Computed values

Within ωB97M-V/C-PCM//B3LYP-D4, NH2O⁻ attack on Si(OSiH3)3–H (molecular model of native silicon oxide) in water with rupture of the Si–H bond (3 additional explicit water molecules, 1 M etchant, associative mechanism) (remark: this method missed its lab check; the change with temperature is unreliable) is found to have a log10 of the pseudo-first-order Eyring rate constant per bond in s⁻¹ at 80 °C and 1 mol/L etchant of 4.3.
Within LC-ωPBE-D3(BJ)/SMD//B3LYP-D4, the aqueous cleavage of the Si-O bond of SiF3-OSi(OH)F2 (a cluster model of SiO2) by F⁻ (3 further explicit waters, etchant at 1 mol/L, associative path) (remark: this method missed its lab check; the change with temperature is unreliable) is found to have a log10 of the pseudo-first-order Eyring rate constant per bond in s⁻¹ at 80 °C and 1 mol/L etchant of 6.1.
Within PBE0-D3(BJ)/SMD//B3LYP-D4, the aqueous oxidation of the Si-Si bond of SiF-Si across the dimer of a nine-atom cage cut from Si(100) and capped with H (a cluster model of silicon) by peracetic acid (3 further explicit waters, etchant at 1 mol/L, multistep oxidation) (remark: this method missed its lab check; the change with temperature is unreliable) is found to have a log10 of the pseudo-first-order Eyring rate constant per bond in s⁻¹ at 80 °C and 1 mol/L etchant of 1.4.
the aqueous oxidation of the Si-Si bond of SiH2(SiH3)-SiH3 (a cluster model of silicon) by H2O2 with H3O⁺ (3 additional explicit water molecules, 1 M preassociated etchant, single-step oxidation) was studied in LC-ωPBE-D3(BJ)/SMD//B3LYP-D4 (remark: this method missed its lab check; the change with temperature is unreliable), where its log10 of the Eyring rate constant per bond (s⁻¹) at 80 °C and 1 M preassociated etchant equals -12.4.
Within PBE0-D3(BJ)/SMD//B3LYP-D4, the aqueous cleavage of the Si-Si bond of Si(OH)-Si across the dimer of a nine-atom cage cut from Si(100) and capped with H (a cluster model of silicon) by F⁻ (3 additional explicit water molecules, 1 M etchant, associative mechanism) (remark: this method missed its lab check; the change with temperature is unreliable) is found to have a log10 of the pseudo-first-order Eyring rate constant per bond in s⁻¹ at 80 °C and 1 mol/L etchant of -0.1.
Within PBE0-D3(BJ)/SMD//B3LYP-D4, Si–Si bond cleavage in the silicon cluster model Si(SiH3)2(OH)-SiH3 by OH⁻ in the presence of N(CH3)4⁺ in aqueous solution (3 additional explicit water molecules, 1 M preassociated etchant, associative pathway) (remark: this method missed its lab check; the change with temperature is unreliable) is found to have a log10 of the Eyring rate constant per bond (s⁻¹) at 80 °C and 1 M preassociated etchant of 4.4.
Within LC-ωPBE-D3(BJ)/SMD//B3LYP-D4, cleavage of the Si–O bond in Si(CH3)3-OSiH3, a molecular model of low-k organosilicate glass, by the F⁻ ion in water (3 additional explicit water molecules, 1 M etchant, associative mechanism) (remark: this method missed its lab check; the change with temperature is unreliable) is found to have a log10 of the pseudo-first-order Eyring rate constant per bond in s⁻¹ at 80 °C and 1 mol/L etchant of -3.1.
Within r²SCAN-D4/SMD//B3LYP-D4, rupture of the Si–O linkage of Si(OH)3-OSi(OH)3 (a molecular model of SiO2) in water on attack by HO2⁻ (whose O–O linkage stays intact) (3 additional explicit water molecules, 1 M etchant, associative mechanism) (remark: this method missed its lab check; the change with temperature is unreliable) is found to have a log10 of the pseudo-first-order Eyring rate constant per bond in s⁻¹ at 80 °C and 1 mol/L etchant of 4.0.
Within DLPNO-CCSD(T)/CBS//B3LYP-D4 plus ωB97M-V/SMD solvation, the Si-N cleavage reaction in silicon nitride wet etching by aqueous HF2⁻ (model cluster Si(NH2)F2-NHSiH3) (3 additional explicit water molecules, 1 M etchant, associative mechanism) (remark: this method missed its lab check; the change with temperature is unreliable; ωB97M-V's Si-N barriers are far below those from measured etch rates) is found to have a log10 of the pseudo-first-order Eyring rate constant per bond in s⁻¹ at 80 °C and 1 mol/L etchant of 6.0.
Within ωB97M-V/C-PCM//B3LYP-D4, the aqueous cleavage of the Si-H bond of Si(OSiH3)3-H (a cluster model of silicon's native oxide) by water (helped by NH3) (3 additional explicit water molecules, 1 M etchant, associative mechanism) (remark: this method missed its lab check; the change with temperature is unreliable) is found to have a log10 of the pseudo-first-order Eyring rate constant per bond in s⁻¹ at 80 °C and 1 mol/L etchant of -1.8.
the wet-etch step in which aqueous HF2⁻ breaks the Ge-O bond of the SiGe cluster model GeH2(SiH3)-OH (3 additional explicit water molecules, 1 M etchant, associative mechanism) was studied in ωB97M-V/C-PCM//B3LYP-D4 (remark: this method missed its lab check; the change with temperature is unreliable), where its log10 of the pseudo-first-order Eyring rate constant per bond in s⁻¹ at 80 °C and 1 mol/L etchant equals 2.7.
the aqueous cleavage of the Ge-Si bond of Ge(SiH3)(OH)2-SiH3 (a cluster model of SiGe) by water (helped by HF) (3 further explicit waters, etchant at 1 mol/L, direct path with no adduct) was studied in PBE0-D3(BJ)/SMD//B3LYP-D4 (remark: this method missed its lab check; the change with temperature is unreliable; ωB97M-V's barriers for Ge and SiGe are far above those from measured etch rates), where its log10 of the pseudo-first-order Eyring rate constant per bond in s⁻¹ at 80 °C and 1 mol/L etchant equals -11.6.
the aqueous cleavage of the Si-C bond of Si(CH2SiH3)2(OH)-CH2SiH3 (a cluster model of SiC or SiCO) by acid hydrolysis with H3O⁺ (3 further explicit waters, etchant at 1 mol/L, dissociative path) was studied in r²SCAN-D4/SMD//B3LYP-D4 (remark: this method missed its lab check; the change with temperature is unreliable; probably too high, as the hydronium must stay beside the bond), where its log10 of the pseudo-first-order Eyring rate constant per bond in s⁻¹ at 80 °C and 1 mol/L etchant equals -9.9 and its log10 of the pseudo-first-order Eyring rate constant per bond in s⁻¹ at 160 °C and 1 mol/L etchant equals -7.5.
Within ωB97M-V/C-PCM//B3LYP-D4, the splitting of the silicon model compound Si(OH)3-SiH3 at the Si-Si bond by the F⁻ anion in water (3 additional explicit water molecules, 1 M etchant, associative mechanism) (remark: this method missed its lab check; the change with temperature is unreliable) is found to have a log10 of the pseudo-first-order Eyring rate constant per bond in s⁻¹ at 80 °C and 1 mol/L etchant of 5.4.
Within LC-ωPBE-D3(BJ)/SMD//B3LYP-D4, the aqueous cleavage of the Si-N bond of Si(NH2)(OH)2-NH2 (a cluster model of silicon nitride) by HF2⁻ (3 further explicit waters, etchant at 1 mol/L, associative path) (remark: this method missed its lab check; the change with temperature is unreliable; ωB97M-V's Si-N barriers are far below those from measured etch rates) is found to have a log10 of the pseudo-first-order Eyring rate constant per bond in s⁻¹ at 80 °C and 1 mol/L etchant of 5.1.
H3PO4-mediated Si–N bond scission in the SiCN model cluster Si(NH2)3-N(CH3)SiH3 in water (3 additional explicit water molecules, 1 M etchant, associative mechanism) was studied in PBE0-D3(BJ)/SMD//B3LYP-D4 (remark: this method missed its lab check; the change with temperature is unreliable; probably overstates the barrier, as another protonated group would leave first; ωB97M-V's Si-N barriers are far below those from measured etch rates), where its log10 of the pseudo-first-order Eyring rate constant per bond in s⁻¹ at 80 °C and 1 mol/L etchant equals 6.4 and its log10 of the pseudo-first-order Eyring rate constant per bond in s⁻¹ at 160 °C and 1 mol/L etchant equals 7.5.